Calculated properties

crystal	system	functional	remark	highest harmonic wavenumber of the defect with the host atoms frozen [cm^-1]	Bader charge on that F atom [e]
F on O's site in amorphous InGaZnO4 of low density (5.53 g/cm³)	charge -1, as a fluoride ion, with two electrons trapped near it, with F bonded to Ga at 1.91 Å, Zn at 2.08 Å, In at 2.21 Å	r2SCAN	a learned potential made the glass	442	-0.81